Computed values

Calculations on TiRhAl2 (P4/mmm) with r²SCAN yield an elastic Debye temperature of 482.1 K.
With LDA, we obtain for NaNCO (R3m, no. 160) (under an applied pressure of 2.5 GPa) a computed smallest direct gap of 4.573 eV.